formula & case & theory & remark & minimum segregation energy over all sites, relative to the most stable bulk Mo site (negative if bound) [eV] \\
\hline
bcc Mo Σ5 (310)[001] symmetrical tilt grain boundary containing Ta & 1.27 solutes per nm² of boundary & PBEsol & the same calculation in r2SCAN missed its lab check; the solute's site lies off the boundary plane & 0.01 \\